{"formula": "Sr(OH)At", "sg": "Pnma, No. 62", "xc": "DFT (r2SCAN)", "nearest neighbours (O–H) [Å]": 0.96, "nearest neighbours (Sr–O) [Å]": 2.46, "nearest neighbours (H–At) [Å]": 3.16}
{"formula": "LiSr2Si3", "sg": "Fddd, No. 70", "xc": "DFT (r2SCAN)", "nearest neighbours (Si–Si) [Å]": 2.37, "nearest neighbours (Li–Si) [Å]": 2.55, "nearest neighbours (Sr–Si) [Å]": 3.24}
{"formula": "Mg2VWO6", "sg": "P1, No. 1", "xc": "r2SCAN+U", "nearest neighbours (W–O) [Å]": 1.88, "nearest neighbours (V–O) [Å]": 1.95, "nearest neighbours (Mg–O) [Å]": 2.01}
{"formula": "Mg3TiPt4", "sg": "Pmma, No. 51", "xc": "DFT (r2SCAN)", "nearest neighbours (Mg–Pt) [Å]": 2.70, "nearest neighbours (Ti–Pt) [Å]": 2.73}
{"formula": "SrGa2TiO6", "sg": "C2/c, No. 15", "xc": "DFT (r2SCAN)", "nearest neighbours (Ti–O) [Å]": 1.82, "nearest neighbours (Ga–O) [Å]": 1.88, "nearest neighbours (Sr–O) [Å]": 2.51}
{"formula": "C7H16F3NO3S", "sg": "P-1, No. 2", "xc": "r2SCAN+rVV10", "nearest neighbours (H–N) [Å]": 1.03, "nearest neighbours (C–H) [Å]": 1.09, "nearest neighbours (C–F) [Å]": 1.33, "nearest neighbours (O–S) [Å]": 1.44}
{"formula": "Ba2YMn2F11", "sg": "P32, No. 145", "xc": "r2SCAN+U", "nearest neighbours (Mn–F) [Å]": 2.03, "nearest neighbours (Y–F) [Å]": 2.16, "nearest neighbours (Ba–F) [Å]": 2.60}
{"formula": "Cs2CuCdCl6", "sg": "I4/mmm", "xc": "r2SCAN+rVV10", "nearest neighbours (Cu–Cl) [Å]": 2.30, "nearest neighbours (Cd–Cl) [Å]": 2.46, "nearest neighbours (Cs–Cl) [Å]": 3.56}
{"formula": "Ca2Au4Zn3", "sg": "Cmce, No. 64", "xc": "DFT (r2SCAN)", "nearest neighbours (Au–Zn) [Å]": 2.57, "nearest neighbours (Ca–Au) [Å]": 3.14}
{"formula": "Sc3Ga4Ge2", "sg": "P-62m, No. 189", "xc": "DFT (r2SCAN)", "nearest neighbours (Ga–Ge) [Å]": 2.57, "nearest neighbours (Ga–Ga) [Å]": 2.67, "nearest neighbours (Sc–Ga) [Å]": 2.68}
{"formula": "Mg5Au6Al", "sg": "Immm", "xc": "DFT (r2SCAN)", "nearest neighbours (Au–Al) [Å]": 2.71, "nearest neighbours (Mg–Au) [Å]": 2.79}
{"formula": "MgTaPd6", "sg": "P4/mmm, No. 123", "xc": "DFT (r2SCAN)", "nearest neighbours (Pd–Pd) [Å]": 2.74, "nearest neighbours (Ta–Pd) [Å]": 2.74, "nearest neighbours (Mg–Pd) [Å]": 2.79}
{"formula": "Ba3Cu4P4", "sg": "P-3m1", "xc": "DFT (r2SCAN)", "nearest neighbours (Cu–P) [Å]": 2.28, "nearest neighbours (Ba–P) [Å]": 3.17}
{"formula": "Ba8NiAu2", "sg": "C2/m", "xc": "DFT (r2SCAN)", "nearest neighbours (Ba–Ni) [Å]": 3.06, "nearest neighbours (Ba–Au) [Å]": 3.30}
{"formula": "ThReB4", "sg": "Cmmm, No. 65", "xc": "DFT (r2SCAN)", "nearest neighbours (B–B) [Å]": 1.70, "nearest neighbours (Re–B) [Å]": 2.34, "nearest neighbours (Th–B) [Å]": 2.76}
{"formula": "YCuSnSe3", "sg": "P21/m, No. 11", "xc": "DFT (r2SCAN)", "nearest neighbours (Cu–Se) [Å]": 2.49, "nearest neighbours (Y–Se) [Å]": 2.82, "nearest neighbours (Sn–Se) [Å]": 3.08}
{"formula": "LaPdAl11", "sg": "C2/m, No. 12", "xc": "DFT (r2SCAN)", "nearest neighbours (Al–Al) [Å]": 2.60, "nearest neighbours (Pd–Al) [Å]": 2.60, "nearest neighbours (La–Al) [Å]": 3.33}
{"formula": "NbPd2Pt9", "sg": "P4/mmm, No. 123", "xc": "DFT (r2SCAN)", "nearest neighbours (Nb–Pt) [Å]": 2.76, "nearest neighbours (Pt–Pt) [Å]": 2.76, "nearest neighbours (Pd–Pt) [Å]": 2.77}
{"formula": "Lu6Co30P19", "sg": "P-6, No. 174", "xc": "DFT (r2SCAN)", "nearest neighbours (Co–P) [Å]": 2.10, "nearest neighbours (Lu–P) [Å]": 2.75}
{"formula": "Rh3Pt2B2", "sg": "C2/m, No. 12", "xc": "DFT (r2SCAN)", "nearest neighbours (Rh–B) [Å]": 2.08, "nearest neighbours (Pt–B) [Å]": 2.15}
{"formula": "PaTi2O6", "sg": "P-31m, No. 162", "xc": "DFT (r2SCAN)", "nearest neighbours (Ti–O) [Å]": 1.99, "nearest neighbours (Pa–O) [Å]": 2.20}
{"formula": "LaCo2Al5", "sg": "Immm, No. 71", "xc": "DFT (r2SCAN)", "nearest neighbours (Co–Al) [Å]": 2.26, "nearest neighbours (La–Co) [Å]": 3.25}
{"formula": "CrRh2Pt", "sg": "P4/mmm, No. 123", "xc": "DFT (r2SCAN)", "nearest neighbours (Cr–Rh) [Å]": 2.70, "nearest neighbours (Rh–Pt) [Å]": 2.70}
{"formula": "Ra2ZnSb2", "sg": "Ibam, No. 72", "xc": "r2SCAN+rVV10", "nearest neighbours (Zn–Sb) [Å]": 2.78, "nearest neighbours (Ra–Zn) [Å]": 3.47}
{"formula": "La2NiIn10", "sg": "I4/mmm", "xc": "DFT (r2SCAN)", "nearest neighbours (In–In) [Å]": 2.71, "nearest neighbours (Ni–In) [Å]": 2.76, "nearest neighbours (La–In) [Å]": 3.48}
{"formula": "ordered TlI0.5Br0.5", "sg": "P4/mmm, No. 123", "xc": "r2SCAN+rVV10", "nearest neighbours (Tl–Br) [Å]": 3.40, "nearest neighbours (Tl–I) [Å]": 3.40}
{"formula": "Bi6TaO12", "sg": "R-3, No. 148", "xc": "DFT (r2SCAN)", "nearest neighbours (Ta–O) [Å]": 1.99, "nearest neighbours (Bi–O) [Å]": 2.17}
{"formula": "Ag3Cu2F7", "sg": "I4/mmm, No. 139", "xc": "r2SCAN+U", "nearest neighbours (Cu–F) [Å]": 1.87, "nearest neighbours (Ag–F) [Å]": 2.27}
{"formula": "CsBiCuF6", "sg": "P1, No. 1", "xc": "r2SCAN+U", "nearest neighbours (Cu–F) [Å]": 1.89, "nearest neighbours (Bi–F) [Å]": 2.12, "nearest neighbours (Cs–F) [Å]": 2.92}
{"formula": "UAl3C3", "sg": "P63/mmc", "xc": "DFT (r2SCAN)", "nearest neighbours (Al–C) [Å]": 1.96, "nearest neighbours (U–C) [Å]": 2.59}
{"formula": "Nb2WMo6", "sg": "C2/m, No. 12", "xc": "DFT (r2SCAN)", "nearest neighbours (Mo–Mo) [Å]": 2.74, "nearest neighbours (Nb–Mo) [Å]": 2.75, "nearest neighbours (W–Mo) [Å]": 2.75}
{"formula": "La5Ga", "sg": "C2/m", "xc": "DFT (r2SCAN)", "nearest neighbours (La–Ga) [Å]": 3.20, "nearest neighbours (La–La) [Å]": 3.55}